Simulation summary

We ran HSE06 on CsGaSe2 in No. 15 and found that its calculated largest eigenvalue gap in the neighborhood of the Fermi level is 3.467 eV and its calculated energy gap between occupied and unoccupied states is 3.467 eV.
When substitutional As on the Se site (site 4 of 4) in Cd3Zn5Se4Te4 in No. 160 (1 in 12) is calculated with r²SCAN+D3(BJ) (remark: doubtful), the calculated largest eigenvalue gap in the neighborhood of the Fermi level is 0.441 eV.
When Na3LiO4 in No. 8 is calculated with AM05, the formation energy per atom is -1.2 eV/atom.
When substitutional Mo on the Ge site in Fe2CoGe in No. 216 (1 in 8) is calculated with r²SCAN+rVV10 (remark: doubtful), the total spin moment per cell is 46.64 μB.